Calculated properties

1. a-SiO2 with a surface OH coverage of 4.1 per nm², reaction O-[C5H15N2Si]* + Ru(EtCp)2 → O-Ru(EtCp)* + [C5H15N2Si]EtCp (Ru(EtCp)2 = bis(ethylcyclopentadienyl)ruthenium) at a full inhibitor layer of tris(dimethylamino)(methyl)silane (bound by SiMe(NMe2)3 + H* → SiC5H15N2* + C2H7N; 1.4 per nm²), lateral cell area 1.45 nm², under 10 Pa of gas: transition-state theory on rev-vdW-DF2//r2SCAN+rVV10 (remark: not checked against measurements; from a constrained structure, not a true saddle; one patch of a glass that a learned potential made; the slab has a lower form; with estimated vibrations) log10 of the forward rate constant from the adsorbed state (s⁻¹) at 250 °C -35.5